{"compound": "intermetallic Ca2IrRhZn4", "space_group": "No. 38", "method": "r2SCAN", "mean Ir–neighbor distance (9 nearest neighbors) [angstrom]": 2.701}